First-principles data

Mg6GaAl (space group P4/mmm, No. 123) by PET-MAD-S 1.6 (machine-learned potential) → shear modulus (Hill average) 27.27 GPa, Young's modulus (Hill average) 67.75 GPa, elastic constant C11 70.70 GPa, elastic constant C12 30.60 GPa, elastic constant C13 29.82 GPa, elastic constant C33 72.61 GPa
LiAgAl2Te3Se (space group Cm, No. 8) by PET-OMat-S (machine-learned potential) → shear modulus (Hill average) 15.38 GPa, Young's modulus (Hill average) 40.47 GPa, highest zone-centre vibration of the computed cell 361.4 cm⁻¹, energy of mixing from LiAgAl2Se4 and LiAgAl2Te4 in the I-42m structure 7.224 meV/atom, Poisson's ratio (Hill average) 0.316, longitudinal speed of sound in a polycrystal 3.560 km/s
Ba2SrMg (space group F-43m) by MACE-MPA-0 (machine-learned potential) → shear modulus (Hill average) 3.20 GPa, Young's modulus (Hill average) 8.70 GPa, elastic constant C11 11.55 GPa, elastic constant C12 9.98 GPa, elastic constant C44 7.32 GPa, Poisson's ratio (Hill average) 0.362
TiAgAl2 (space group Fm-3m) by PET-OMat-S (machine-learned potential) → shear modulus (Hill average) 29.83 GPa, Young's modulus (Hill average) 81.25 GPa, elastic constant C11 119.5 GPa, elastic constant C12 87.30 GPa, elastic constant C44 45.00 GPa, Poisson's ratio (Hill average) 0.362
Cs2RbKI4 (space group Cmmm, No. 65) by PBEsol → shear modulus (Hill average) 4.87 GPa, Young's modulus (Hill average) 12.67 GPa, highest zone-centre vibration of the computed cell 88.26 cm⁻¹, energy of mixing from Rb3KI4 and Cs3KI4 in the Cmmm structure 9.313 meV/atom, Poisson's ratio (Hill average) 0.302, longitudinal speed of sound in a polycrystal 2.173 km/s
Ta2Ti3CN4 (space group P3m1, No. 156) by MACE-MPA-0 (machine-learned potential) → shear modulus (Hill average) 88.20 GPa, Young's modulus (Hill average) 241.8 GPa, elastic constant C11 567.3 GPa, elastic constant C12 216.7 GPa, elastic constant C13 144.8 GPa, elastic constant C33 653.1 GPa
Ag2TlBiCl6 (space group R3, No. 146) by r2SCAN → shear modulus (Hill average) 4.40 GPa, Young's modulus (Hill average) 12.52 GPa, elastic constant C11 34.74 GPa, elastic constant C12 27.05 GPa, elastic constant C13 23.42 GPa, elastic constant C33 31.46 GPa
PtCuPS2 (space group Cmc21) by PET-OMAD-S (machine-learned potential) → shear modulus (Hill average) 53.77 GPa, Young's modulus (Hill average) 141.3 GPa, Poisson's ratio (Hill average) 0.314, longitudinal speed of sound in a polycrystal 5.237 km/s, transverse speed of sound in a polycrystal 2.726 km/s, elastic Debye temperature 358.7 K
CaZrO3 (space group R-3) by PET-OMat-S (machine-learned potential) → shear modulus (Hill average) 56.11 GPa, Young's modulus (Hill average) 146.4 GPa, elastic constant C11 240.5 GPa, elastic constant C12 119.5 GPa, elastic constant C13 70.64 GPa, elastic constant C33 161.9 GPa; vs experiment: CaZrO3 (Pnma): Young's modulus 180 GPa (ceramic)
ZnZrO3 (space group Pnma, No. 62) by rigid-ion Morse (force field) → shear modulus (Hill average) 96.14 GPa, Young's modulus (Hill average) 226.4 GPa, Poisson's ratio (Hill average) 0.177, longitudinal speed of sound in a polycrystal 6.447 km/s, transverse speed of sound in a polycrystal 4.038 km/s, elastic Debye temperature 586.2 K
Au3AlGa2Se6 (space group C2/m, No. 12) by PET-OMat-S (machine-learned potential) → shear modulus (Hill average) 12.49 GPa, Young's modulus (Hill average) 34.75 GPa, highest zone-centre vibration of the computed cell 300.0 cm⁻¹, Poisson's ratio (Hill average) 0.391, longitudinal speed of sound in a polycrystal 3.163 km/s, transverse speed of sound in a polycrystal 1.339 km/s
PrRhSi (space group P4/nmm, No. 129) by PET-OMat-S (machine-learned potential) → shear modulus (Hill average) 41.42 GPa, Young's modulus (Hill average) 99.34 GPa, elastic constant C11 172.7 GPa, elastic constant C12 66.30 GPa, elastic constant C13 39.55 GPa, elastic constant C33 35.68 GPa
La4Sc (space group I4/m, No. 87) by PET-MAD-S 1.6 (machine-learned potential) (remark: doubtful: it relaxed to a cell whose proportions differ from the given one's by over 8%) → shear modulus (Hill average) 10.42 GPa, Young's modulus (Hill average) 28.40 GPa, elastic constant C11 45.16 GPa, elastic constant C12 31.87 GPa, elastic constant C13 28.28 GPa, elastic constant C33 42.90 GPa
CoCu7 (space group Fmmm) by MACE-MPA-0 (machine-learned potential) → shear modulus (Hill average) 51.15 GPa, Young's modulus (Hill average) 136.2 GPa, highest zone-centre vibration of the computed cell 241.7 cm⁻¹, Poisson's ratio (Hill average) 0.331, longitudinal speed of sound in a polycrystal 4.807 km/s, transverse speed of sound in a polycrystal 2.414 km/s
Zn3CdSb4P4 (space group P1) by PBEsol → shear modulus (Hill average) 25.31 GPa, Young's modulus (Hill average) 64.27 GPa, highest zone-centre vibration of the computed cell 414.7 cm⁻¹, energy of mixing from CdSbP and ZnSbP in the C2 structure 6.885 meV/atom, Poisson's ratio (Hill average) 0.270, longitudinal speed of sound in a polycrystal 3.809 km/s
Ge3SeTe2 (space group Immm) by PET-OMAD-S (machine-learned potential) → shear modulus (Hill average) 31.10 GPa, Young's modulus (Hill average) 79.02 GPa, Poisson's ratio (Hill average) 0.271, longitudinal speed of sound in a polycrystal 3.966 km/s, transverse speed of sound in a polycrystal 2.224 km/s, elastic Debye temperature 254.4 K